Calculated properties

Within anisotropic Eliashberg theory in r2SCAN, VMo2C2 [R-3m] is found to have a superconducting temperature by anisotropic Eliashberg theory in r2SCAN, with any correction for spin-orbit coupling of 6.7 K.

LiNiAsO4 [Imma] was studied in a learned potential, quasi-harmonic to first order, on a structure that the potential relaxed and DFT didn't, where its thermal expansion along c at 300 K by a learned potential equals 6.0 10⁻⁶/K.

Within r2SCAN meta-GGA, NaMgScWN4 [Pc] is found to have a density of 4.89 g/cm³ and a cohesive energy of 5.35 eV/atom.

Within HSE06 hybrid DFT, Cu2Ti3Nb2O12 [P21/c] is found to have an energy of formation of -2.6 eV per atom.

The (112) facet of TlAu3S2 [Ima2] was studied in r2SCAN meta-GGA, where its surface energy equals 0.4 J/m².

Sr2La2HgZnTl2 [P-4m2] was studied in r2SCAN meta-GGA, where its energy of formation equals -0.5 eV per atom.

Within r2SCAN meta-GGA, Ba4MgSnNb2O12 [R-3m] is found to have an energy of formation of -3.0 eV per atom.

Within r2SCAN meta-GGA, InSnSbO6 [P4_2nm] is found to have an electronic permittivity by r2SCAN of 4.14.

B2S3 [Cc] was studied in r2SCAN meta-GGA, where its static permittivity equals 8.

Within r2SCAN+U, double perovskite Ba2NiMoO6 [Fm-3m] (remark: with a line 89% as strong at 554 cm⁻¹) is found to have a frequency of the strongest infrared line of 351 cm⁻¹.

Within r2SCAN meta-GGA, the (10-12) facet of anti-NiAs-type RhB is found to have a surface energy of 2.0 J/m².

Within r2SCAN+U, with HSE06's ε∞, trirutile-type NiTa2O6 is found to have a highest vibration at Γ, with the longitudinal shift of 886 cm⁻¹ and a static birefringence of 0.54.

Within HSE06 hybrid DFT, cubic La2O3 [Ia-3] is found to have a computed least direct gap of 5.09 eV. Experiment gives La2O3 (C-form, Ia-3) an optical gap of 5.6 eV (film, onset of strong absorption, UV absorption edge).

Within r2SCAN+rVV10, LaCuTeSe [P2_1/c] is found to have an energy of formation of -1.4 eV per atom.

MgSn4Te5 [I4/m] was studied in r2SCAN+rVV10, where its density equals 6.14 g/cm³, its energy above competing phases equals 24 meV/atom and its cohesive energy equals 3.23 eV/atom.

The (210) surface of RuTeSe [P213] was studied in r2SCAN meta-GGA (remark: may be polar), where its surface energy equals 1.2 J/m².

Within r2SCAN+rVV10, TlHg3Cd3GeAs3S12 [R3] is found to have a volume of 25 Å³ per atom.

HoNi2RuB2 [Cmmm] was studied in DFT (PBEsol), where its volume equals 11 Å³ per atom.

Ge7Te8 [P-3m1] was studied in r2SCAN meta-GGA, where its shear modulus equals 13 GPa and its Young's modulus equals 33 GPa.

Within r2SCAN meta-GGA, CoNi3Si8 [R-3m] is found to have a bulk modulus of 173 GPa.

Within r2SCAN meta-GGA, V2MoH [I-4m2] is found to have a density of 7.38 g/cm³, an energy above competing phases of 46 meV/atom and a states at Fermi level of 0.43 per eV per atom.

Within DFT (PBEsol), Ba4ScO4 [I4/m] is found to have a bulk modulus of 46 GPa.

Within r2SCAN meta-GGA, Sc2ZrGeN [Cmcm] is found to have a volume of 17 Å³ per atom.

CdScTe [P4/nmm] was studied in r2SCAN+rVV10, where its volume equals 24 Å³ per atom.